First-principles data

DFT (LDA) predicts that perovskite SrHfO3 with 1 substitutional Al_Hf and 1 interstitial H in 8 formula units (lowest-energy configuration found, zero stress, space group P1, pseudocubic axes with a ≤ b ≤ c) (remark: not checked against measurements; includes local shifts around the defects) has a mean polar displacement of Hf along a of 0.005 Å, a mean polar displacement of Hf along b of 0.002 Å and a mean polar displacement of Hf along c of 0.005 Å.